| compound | symmetry | case | method | remark | result |
|---|---|---|---|---|---|
| reaction Sc(cyclo[C(CH2)CHCHCHCH])* → Sc* + cyclo[C(CH2)CHCHCHCH]* on Al/Sc-terminated Al3Sc(111) precovered with 12.1 N per nm² | - | lateral cell area: 1.16 nm² | r2SCAN+rVV10//rev-vdW-DF2 | the same calculation in rev-vdW-DF2 missed its lab check on clean surfaces' barriers; the surface itself rearranges; the layer rearranges into a higher form than its reference, and a lower one may exist; the layer rearranges into a lower form than its reference; the layer has a lower arrangement that the search missed; counts from the reactant's rearranged layer; the top may be too high, as its layer is in a higher form than the reactant's; may include a further rebuilding of the surface | reverse activation energy relative to the separately adsorbed products 3.19 eV |
| Cu(CH3C(O)CHC(CH2)O)(P(CH3)3) adsorbed on Cu(111) | - | - | rev-vdW-DF2 | this method missed its lab check | ΔE<sub>f</sub> (vs. Cu(s), CH<sub>4</sub>(g), H<sub>2</sub>O(g), PH<sub>3</sub>(g), H<sub>2</sub>(g)) 5.75 eV |
| Σ31 (651)[-111] symmetric tilt grain boundary in CsCl-type RuAl | - | - | r²SCAN | - | min. Al-Al interatomic distance, d<sub>min</sub> 2.55 Å; closest Al-Ru approach 2.38 Å; min. Ru-Ru interatomic distance, d<sub>min</sub> 2.36 Å |
| MgO | Fm-3m | P on Mg's site, charge +3 | r²SCAN | - | P self-force constant (same in all directions) 32.8 eV/Å² |